Simulation summary

Task: estimate the TASK on r²SCAN geometries result for Nb-doped InGaZnO$_4$ (R3m, 6.25% of Ga sites, 7.7×10²⁰ cm⁻³) (Ga and Zn on separate crystal planes, periodically arranged neutral dopants, cell fixed to the undoped r2SCAN one, site point group m, spin-orbit interaction omitted) (remark: not checked against measurements; another form is close in energy, and other methods may prefer it; one dopant per cell can't show mixed charge states).
Answer: number of free electrons per dopant atom 1

Q: What does r²SCAN give for SiGe (space group F-43m) doped with 8.7×10²⁰ cm⁻³ Sb occupying 3.7% of the Ge sublattice (neutral dopants arranged periodically in an ordered alloy, fixed undoped r2SCAN cell, without spin-orbit interaction) (remark: not checked against measurements)?
A: The number of free electrons per dopant atom is 1.

Q: What does LAK on r²SCAN geometries give for InGaZnO4 (R3m) with Ta on 25% of the Zn sites (3.1×10²¹ cm⁻³) (crystal with Ga and Zn in separate layers, periodic array of neutral dopants, at the undoped r2SCAN lattice, site symmetry m, no spin-orbit coupling) (remark: not checked against measurements; another form is close in energy, and other methods may prefer it; one dopant per cell can't show mixed charge states)?
A: The number of free electrons per dopant atom is 2.

Task: estimate the LAK on r²SCAN geometries result for Hf-doped InGaZnO$_4$ (R3m, 6.25% of Ga sites, 7.7×10²⁰ cm⁻³) (Ga/Zn layer-ordered crystal, periodic neutral dopants, pristine r2SCAN cell, no SOC) (remark: not checked against measurements).
Answer: number of free electrons per dopant atom 1

Q: What does r²SCAN give for P63mc 4H-SiC with 2.78% As occupancy of the C sublattice (1.3×10²¹ cm⁻³) (neutral impurity under periodic boundary conditions, hexagonal-layer site surrounded by 4 Si, site-symmetry group 3m, cell held at the undoped r2SCAN lattice, without spin-orbit coupling) (remark: not checked against measurements; another form is close in energy, and other methods may prefer it)?
A: The number of free electrons per dopant atom is 1.

Q: What does LAK on r²SCAN geometries give for germanium (space group Fd-3m) substitutionally doped with phosphorus to 6.8×10²⁰ atoms/cm³ (1.56 atomic percent) (periodic arrangement of neutral dopant atoms, undoped bulk r2SCAN cell dimensions, without spin-orbit coupling, E$_{CBM}$ evaluated at L) (remark: not checked against measurements)?
A: The number of free electrons per dopant atom is 1.

Task: estimate the TASK on r²SCAN geometries result for Ti-doped InGaZnO$_4$ (R3m, 6.25% of In sites, 7.7×10²⁰ cm⁻³) (Ga/Zn layer-ordered crystal, periodic neutral dopants, pristine r2SCAN cell, no SOC) (remark: not checked against measurements; one dopant per cell can't show mixed charge states; dopant states pin the Fermi level, so the carrier count is an estimate).
Answer: number of free electrons per dopant atom 0.71

Task: estimate the r²SCAN result for Sb-doped 3C-SiC (F-43m, 7.6×10²⁰ cm⁻³, 1.56% of C sites substituted) (neutral dopants in a periodic supercell, undoped r2SCAN lattice parameters, without SOC) (remark: not checked against measurements).
Answer: number of free electrons per dopant atom 1